Computed values

Compound	Symmetry	Case	Functional	Electron work function [eV]
La₂Ni₄SnSb₃(001) surface	P4̄m2, tetragonal	Ni-terminated, with SnSb beneath	DFT-r2SCAN	4.41
BaPtGa(111) surface	P2₁3, cubic	terminated by 3 Ga, with Pt beneath	DFT-r2SCAN	3.91
BaSr₃Cu₄(0001) surface	P3m1, trigonal	Sr-terminated, with 2 Cu, Sr and Sr beneath	r2SCAN+rVV10	2.81
C15 ZrFe2	Fd-3m	(111) surface, ending in half a plane of Zr over Fe	DFT-r2SCAN	3.68
BaHf₂F₁₁(010) surface	Ibam, orthorhombic	terminated by half a layer of BaF, with 2 F beneath	DFT-r2SCAN	8.16
Y4GeS3	I4/mmm	(101) surface, ending in half a plane of YS over YS and YGe	DFT-r2SCAN	2.35
SrPd₂Ge₂(101) surface	I4/mmm, tetragonal	Pd-terminated, with Ge beneath	DFT-r2SCAN	4.81
fluorite-type HoH₂(100) surface	-	terminated by half a layer of Ho, with 2 H beneath	DFT-r2SCAN	2.82
La₂CuSbS₆(111̄) surface	P2₁/c, monoclinic	terminated by half a layer of S, with La beneath	DFT-r2SCAN	5.52
Cr₈P₅(031) surface	Amm2, orthorhombic	P-terminated, with Cr beneath	DFT-r2SCAN	4.62
GdAuIn	P-62m	(10-10) surface, ending in Gd over Au	DFT-r2SCAN	3.42
LaNiSi(001) surface	I4₁md, tetragonal	La-terminated, with Si beneath	DFT-r2SCAN	2.35
Gd₂Cu₂Cd(110) surface	P4/mbm, tetragonal	Gd-terminated, with Cu beneath	DFT-r2SCAN	3.16
CaLa₃Au₂(001) surface	Pmc2₁, orthorhombic	La-terminated, with 2 Au, La and Ca beneath	DFT-r2SCAN	2.49
MgCuAs	P4/nmm	(101) surface, ending in Mg over Cu	DFT-r2SCAN	2.72
Y5Ga3	P4/ncc	(101) surface, ending in 2 Y over Y	DFT-r2SCAN	3.07
La4NiSn8	Pmm2	(100) surface, ending in La2NiSn4 over La2Sn4	DFT-r2SCAN	3.60
sigma-Ta₂Al(110) surface	P4₂/mnm, tetragonal	Ta₆Al₂-terminated, with TaAl₂ beneath	DFT-r2SCAN	4.32
VFe₄AlSi₂(0001) surface	R3̄m, rhombohedral	terminated by half a layer of Fe, with Al beneath	DFT-r2SCAN	4.53
La₄SnBi₂(110) surface	I4̄2d, tetragonal	La-terminated, with Bi beneath	r2SCAN+rVV10	3.05
D03 LaMg₃(111) surface	-	La-terminated, with Mg beneath	DFT-r2SCAN	2.34
LuCoC₂(011) surface	Amm2, orthorhombic	terminated by half a layer of Lu, with Co beneath	DFT-r2SCAN	2.78
Ag4TeS5	I4/m	(001) surface, ending in Ag4TeS5 over Ag4TeS5	DFT-r2SCAN	4.87
Ge₅Se₆(131) surface	C2/m, monoclinic	terminated by Ge₃Se₃ (out of Ge₅Se₆), with Ge₅Se₆ beneath	DFT-r2SCAN	4.82
Hf₅Si₃N(0001) surface	P6₃/mcm, hexagonal	terminated by half a layer of Hf₂N, with Hf₃Si₃ beneath	DFT-r2SCAN	3.38
Tb4FeGa12	Im-3m	(110) surface, ending in half a plane of Ga over Tb2Ga2	DFT-r2SCAN	3.92
K₄Ru₂OCl₁₀(103) surface	I4/mmm, tetragonal	terminated by half a layer of KO, with 2 Cl beneath	r2SCAN+rVV10	5.27
Y₅Ge₂O₁₂(112̄) surface	C2/m, monoclinic	O-terminated, with GeO₄, O and 5 Y beneath	DFT-r2SCAN	6.27
Ba2NiIrIn4	Amm2	(100) surface, ending in In over BaNi	DFT-r2SCAN	3.82
NaSr₂OsO₆(001) surface	P2₁/c, monoclinic	O-terminated, with 2 Sr beneath	DFT-r2SCAN	3.71
Hf₃Al₄C₆(101̄1) surface	R3̄m, rhombohedral	C-terminated, with Hf and Al beneath	DFT-r2SCAN	4.69
Zn3Al5	P4/mmm	(104) surface, ending in Zn3Al5 over Zn3Al5	DFT-r2SCAN	4.13